Crystal & Case & Theory & Remark & Result \\
\hline
amorphous InGaZnO4 of low density (4.75 g/cm³) & O atom (neighbours Ga at 1.85 Å (which has 4 O), In at 2.09 Å (4 O), In at 2.39 Å (6 O); 3.19 Å from the defect) at an O vacancy (charge +1; the missing O was bonded to 3 In; nearest metals In at 2.0 Å, In at 2.3 Å, In at 2.4 Å, Ga at 3.3 Å and Ga at 3.7 Å) & HSE06 on r2SCAN geometries & a learned potential made the glass; this form is never the stable one in HSE06 & s-like net spin within the atom's PAW radius 0.006 electrons; on-site p spin magnetisation within the PAW radius 0.085 electrons \\
gaseous Si(allyl)F3 & name: (allyl)trifluorosilane & binary-encounter-Bethe (BEB) theory on Hartree-Fock orbitals with an ωB97M-V threshold & not checked against measurements & electron collisional ionisation rate coefficient in a Maxwellian plasma with kT_e = 2 eV 1.4e-16 m³/s; electron collisional ionisation rate coefficient in a Maxwellian plasma with kT_e = 3 eV 1.3e-15 m³/s; electron collisional ionisation rate coefficient in a Maxwellian plasma with kT_e = 5 eV 9.4e-15 m³/s; electron collisional ionisation rate coefficient in a Maxwellian plasma with kT_e = 10 eV 5.9e-14 m³/s \\
dissociation of adsorbed HBr into adsorbed Br and H on Mo(321) & - & rev-vdW-DF2 & not checked against measurements & ΔE$_{rxn}$ (species adsorbed separately) -2.73 eV \\
polar o-phase (Pca21) ZrO$_2$ containing uncompensated O vacancies at a site concentration of 3.12% & (111)-oriented film, +2% biaxial strain, Zr$_{32}$O$_{62}$ supercell & r2SCAN+rVV10 & - & V/N$_{cation}$ 34.54 Å^3; mean polar displacement of the anions from their fluorite sites 0.282 angstrom; half the trace of the in-plane stress tensor (tensile positive) 6.1 GPa \\